DFT results

compound	symmetry	case	functional	remark	result
wurtzite ZnO	-	point defect Va_Zn, total spin moment of 2 μB in the 0 charge state and 1 μB in the -1 charge state	HISS	this method missed its lab check	(0/-) acceptor level above the valence band 1.27 eV; (0/-) acceptor level below the conduction band 2.19 eV
the aqueous cleavage of the In-O bond of InF2(H2O)-OIn(OH)2(H2O) (a cluster model of In2O3) by HF2⁻	-	3 further explicit waters, etchant at 1 mol/L, a path on which the metal first binds the new group	ωB97M-V/SMD//B3LYP-D4	this method missed its lab check; the metal has fewer neighbors than in many solids, so may react far more easily than its film; the metal may hold too few waters; ωB97M-V's barriers on metals are below measured ones; forms with a further bridge, which can be much lower, were left out	contribution of the gas-phase electronic energy to Δ‡G at T = 25 °C -15.4 kJ/mol; solvation contribution to the Gibbs free energy of activation (implicit solvent, 25 °C) 60.5 kJ/mol; ΔZPVE term in ΔG‡ (25 °C) 0.8 kJ/mol; thermal enthalpy term in the activation free energy at 25 °C -4.4 kJ/mol; entropy term (-TΔS) of the free energy barrier at 25 °C 8.9 kJ/mol
non-crystalline In-Zn oxide of metal composition In:Zn = 1:5	-	O atom (bonded to 2 In and 2 Zn; 3.27 Å from the defect) at an O vacancy holding one H (charge +1; as H on metal; the missing O was bonded to 3 In; nearest metals In at 2.1 Å, In at 2.2 Å, In at 2.9 Å, In at 3.5 Å and Zn at 3.6 Å)	r2SCAN	not checked against measurements; a learned potential made the glass; without the cell's charged background, about 0.2 eV higher per unit of positive charge; with the core hole its sign may differ	O 1s binding energy shift without final-state effects, relative to the O average in the defect-free film 0.18 eV; initial-state O 1s core-level shift (CLS) from the same atom's binding energy in the pristine structure 0.07 eV
LiPt	P6̄m2	cell and coordinates from the r²SCAN meta-GGA	r²SCAN + Boltzmann transport with a constant mean free path	not checked against measurements	three-axis-averaged transverse orbital Δρ/ρ(0) at Bℓ = 100 T nm (ℓ the mean free path) 0.41 %; three-axis-averaged transverse orbital Δρ/ρ(0) at Bℓ = 1000 T nm (ℓ the mean free path) 15 %; orbital Δρ/ρ (B ∥ I, three-axis average, Bℓ = 100 T nm) 0.010 %; orbital Δρ/ρ (B ∥ I, three-axis average, Bℓ = 1000 T nm) 0.34 %
hydroxylated (1̄11) surface of monoclinic ZrO₂, with 4.5 bridging OH groups per nm²	-	Mo(CO)6 adsorbed, supercell area of 1.33 nm²	optB88-vdW//r²SCAN+rVV10	not checked against measurements	molecular E_ads, negative for exothermic adsorption -0.73 eV
Sc + Nb system (two neutral atoms in free space)	-	lowest electronic state located, positive if the negative end points away from Nb	scalar-relativistic r²SCAN	-	electric dipole moment μ(r = 0.25 Å) 2.27 D; electric dipole moment μ(r = 0.3 Å) 1.68 D; electric dipole moment μ(r = 0.35 Å) -0.48 D; electric dipole moment μ(r = 0.4 Å) -1.43 D; electric dipole moment μ(r = 0.45 Å) -1.77 D; electric dipole moment μ(r = 0.5 Å) 1.51 D
CH₃C(C)C(CH₂)CH₃_ads on ruthenium (101̄5)	-	-	optB88-vdW//rev-vdW-DF2	the same calculation in rev-vdW-DF2 missed its lab check	formation energy with CH₄(g) and H₂(g) as reference states 3.45 eV
amorphous HfO₂ surface at a coverage of 6.7 OH per nm²	-	C atom (bonded to 3 H and N; one of 8 alike) of intact adsorbed Sn(NMe2)4, surface coverage 0.84 nm⁻²	r²SCAN ΔSCF on r²SCAN+rVV10 geometries	not checked against measurements; one small patch, and a learned potential made the glass; at best metastable, as a reacted form is lower; a bond of the surface opens	C 1s binding energy shift with respect to C bound to 3 H and one N in gas-phase TDMASn -0.52 eV; ΔBE_initial(C 1s) vs. C bonded to 3 H and N in Sn(NMe2)4(g) 0.20 eV; final-state (screening) part of the C 1s shift (relative to C bonded to 3 H and N in gaseous Sn(NMe2)4) -0.72 eV
W substituting for Si at the (110) twin boundary in MnP-type NiSi	-	substituting for Si 1.9 Å from the boundary plane, one solute atom per 0.68 nm²	r2SCAN	not checked against measurements	solute segregation energy, referenced to a substitutional site in bulk NiSi (negative values favour segregation) -0.60 eV
Be + Au system (two neutral atoms in free space)	-	lowest electronic state found, relative to the separated-atom limit	scalar-relativistic LDA	not checked against measurements	interaction potential at an internuclear distance of 0.15 Å 9141.9 eV; interaction potential at an internuclear distance of 0.2 Å 5055.1 eV; interaction potential at an internuclear distance of 0.25 Å 3106.2 eV; interaction potential at an internuclear distance of 0.3 Å 2044.3 eV; interaction potential at an internuclear distance of 0.35 Å 1395.1 eV; interaction potential at an internuclear distance of 0.4 Å 975.6 eV
gadolinium-doped ZrO₂ in the polar Pca2_1 phase, Gd on 6.25% of cation sites with compensating V_O on 1.56% of O sites	-	at zero stress, one Zr₃₀Gd₂O₆₃ SQS realization, spatially uniform switching, roles of polar and spacer layers exchanged	PBEsol	not checked against measurements	energy barrier to polarisation reversal, ΔEb 20.4 meV per formula unit; ΔE(reversed − initial), same dopant site occupancy 6.7 meV per formula unit; spontaneous polarisation along c, taken as half the switched charge 48.4 μC/cm²
methylated amorphous SiO2 (a model of SiOCH), with 2.8 Si-CH3 and 1.4 OH per nm²	-	PH3 adsorbed, 1.45 nm² cell	transition-state theory on ωB97M-V//r²SCAN+rVV10	not checked against measurements; one patch of a glass that a learned potential made; the slab may have a lower form	activation energy for molecular desorption from the Arrhenius equation at 250 °C 0.29 eV; decadic logarithm of the molecular desorption rate constant in s⁻¹ at 150 °C 10.9; decadic logarithm of the molecular desorption rate constant in s⁻¹ at 250 °C 11.6; decadic logarithm of the molecular desorption rate constant in s⁻¹ at 350 °C 12.0; decadic logarithm of the molecular desorption rate constant in s⁻¹ at 450 °C 12.3